First-principles data

Q: What does r²SCAN give for matlockite-type yttrium oxide chloride?
A: The cell parameter a is 3.892 angstrom and the cell length c is 6.695 angstrom.
As measured, it has a = 3.89, c = 6.59 Å (PbFCl type).

Task: estimate the OFR2 result for a neutral N interstitial in Mg7Au (Fm-3m) (64-atom cell, Au-rich) (remark: doubtful: it includes the strain energy of another functional's geometry).
Answer: energy of formation -1.72 eV

Task: estimate the HISS result for the Sc_Ca defect in a sheet of CaS2O6 (1/4 substitution).
Answer: VBM depth below vacuum 4.58 eV

Task: estimate the r²SCAN+rVV10 result for the Mn_Pd^{×} defect (site 5 of 5) in Mn3Pd12Sb (P4/mmm, No. 123) (pure-element reservoirs, 32-atom supercell) (remark: doubtful: it includes the strain energy of another functional's geometry).
Answer: energy of formation -0.35 eV

Q: What does HSE03 give for PtPd2Ge4 (R-3m)?
A: The calculated energy band gap is 0.00 eV.

Task: estimate the SevenNet-0 (machine-learned potential) result for a (110)-oriented surface of Ga2V2O7 (C2/m, No. 12) (9.7 Å thick layer).
Answer: surface energy σ 0.28 J m-2

Q: What does v2-sregTM give for BaPdSiGe2 (I4mm, No. 107)?
A: The mean density of states in a window of roughly ±0.2 eV centred on E_F is 0.396 states/eV per atom.

Q: What does r²SCAN give for the V_Mg^{×} defect in Mg6GaO8 (Fm-3m, No. 225) (periodic cell with 30 atoms)?
A: The mean density of states in a window of roughly ±0.4 eV centred on E_F is 0.732 states/eV per atom.

Task: estimate the HSEsol result for a (101)-oriented surface of ordered Ta0.8Nb0.2Mo (P4/mmm, No. 123) (9.4 Å thick layer).
Answer: mean density of states in a window of roughly ±0.2 eV centred on E_F 0.671 states/eV per atom

Task: estimate the r²SCAN+D3(BJ) result for ZrV2SnSe8 (C2, No. 5).
Answer: avg. interlayer spacing 6.052 angstrom

Task: estimate the HSE06 result for the Mn_Co defect (next to 4 B, 2 Co and 9 Ni) in FeCo4Ni3B4 (Amm2, No. 38) (1/12 substitution).
Answer: mean density of states in a window of roughly ±0.4 eV centred on E_F 0.216 states/eV per atom, spin polarization near E_F -13.64 %, total spin magnetic moment of the cell 30.51 μB and maximum site-projected spin moment 3.593 μB

Q: What does r²SCAN+rVV10 give for Cr substituting for Si in Ag2ZnSiO4 (Pc) (1 in 4)?
A: The ΔE_sub is 3.30 eV.

Q: What does WC give for a (001)-oriented surface of RbBS3 (P21/c, No. 14) (8.4 Å thick layer)?
A: The VBM depth below vacuum is 4.43 eV.

Task: estimate the r²SCAN+rVV10 result for the Mg_Li defect (site 2 of 5) in Li4TeO5 (P-1, No. 2) (1/16 substitution).
Answer: calculated largest energy gap near the Fermi level 3.128 eV and calculated occupied-unoccupied gap 0.000 eV

Task: estimate the PET-OMat-S (machine-learned potential) result for PdAuIn4 (P4/mmm, No. 123).
Answer: bulk elastic modulus 56 GPa

Q: What does LDA give for the V_P^{×} defect (next to 3 Al and 1 In) in In2AlP3 (P21, No. 4) (periodic cell with 24 atoms) (remark: doubtful)?
A: The total spin magnetic moment of the cell is 0.000 μB and the maximum site-projected spin moment is 0.000 μB.

Task: estimate the mBEEF result for YLuS3 (Cmcm, No. 63).
Answer: electron effective mass 0.57 m0

Task: estimate the r²SCAN result for a (100)-oriented surface of Sc2Cu2Sn (P4/mbm, No. 127) (10.6 Å thick layer).
Answer: mean nearest-neighbour distance 2.630 angstrom, film thickness measured between the outermost atomic centers 9.184 angstrom and minimum interatomic distance 2.471 angstrom

Q: What does LDA give for the (11-20) surface of V3CoNi2Si3 (P3m1) (7.4 Å film) (remark: doubtful: it includes the strain energy of another functional's geometry)?
A: The surface energy σ is 1.99 J m-2.

Task: estimate the LDA result for the P_Te defect (6-fold site) in hexagonal Sb2Te (P-3m1, No. 164) (1/12 substitution) (remark: doubtful: it includes the strain energy of another functional's geometry).
Answer: ΔE_sub 0.88 eV

Q: What does r²SCAN give for a neutral H interstitial in Ni (R-3m) (27-atom cell)?
A: The mean density of states in a window of roughly ±0.4 eV centred on E_F is 1.159 states/eV per atom, the spin polarization near E_F is -72.99 % and the maximum site-projected spin moment is 0.794 μB.

Task: estimate the r²SCAN result for the B_C defect (site 1 of 2) in NaLaC2O6 (Pmc21, No. 26) (1/8 substitution).
Answer: cell parameter a 5.141 angstrom, b-axis length 6.505 angstrom, cell length c 7.219 angstrom, mean dopant-site bond length (CN = 3) 1.375 angstrom and lattice volume change on a per-atom basis 0.871 %

Q: What does GGA-PBEsol give for the P_N defect in epsilon-tricobalt nitride (1/6 substitution)?
A: The mean density of states in a window of roughly ±0.4 eV centred on E_F is 1.248 states/eV per atom, the spin polarization near E_F is -43.83 %, the total spin magnetic moment of the cell is 14.64 μB and the maximum site-projected spin moment is 0.911 μB.

Task: estimate the HSE06 result for a (0001)-oriented surface of Au2Ni3Sn2 (R-3m, No. 166) (13.5 Å thick layer).
Answer: mean density of states in a window of roughly ±0.2 eV centred on E_F 0.328 states/eV per atom

Q: What does r²SCAN give for Zn2ZrF8 (C2/m, No. 12)?
A: The calculated smallest direct gap is 5.590 eV.

Task: estimate the GGA-PBEsol result for a (110)-oriented surface of gold (C2/m, No. 12) (9.9 Å thick layer).
Answer: mean density of states in a window of roughly ±0.4 eV centred on E_F 0.295 states/eV per atom

Task: estimate the vdW-DF3-opt2 result for the Al_Sb^{×} defect (site 2 of 3) in Ga6AlAs4Sb3 (Cm, No. 8) (pure-element reservoirs, 42-atom supercell) (remark: doubtful: it includes the strain energy of another functional's geometry).
Answer: energy of formation 0.96 eV

Task: estimate the r²SCAN result for a (10-10)-oriented surface of BaPt3 (R-3m, No. 166) (3.9 Å thick layer).
Answer: surface energy σ 1.24 J m-2

Task: estimate the HSE06 result for the (010) surface of PuNiC2 (Amm2) (4.5 Å film).
Answer: net spin moment 1.43 μB per atom

Q: What does GGA-PBEsol give for a (001)-oriented surface of stannic oxide (Pnma, No. 62) (11.3 Å thick layer)?
A: The VBM depth below vacuum is 8.12 eV.
Experiment gives SnO2 (P42/mnm) an ionisation energy of 7.9 eV (valence band maximum relative to vacuum).

Q: What does GGA-PBEsol give for Ag2CdGeSe3Te (Cm, No. 8) (remark: without LO-TO splitting)?
A: The highest phonon wavenumber at q = 0 (without LO–TO splitting) is 254 1/cm.

Q: What does GGA-PBEsol give for Cl substituting for S in Hf4SeS (P-6m2) (1 in 4)?
A: The mean density of states in a window of roughly ±0.4 eV centred on E_F is 0.534 states/eV per atom.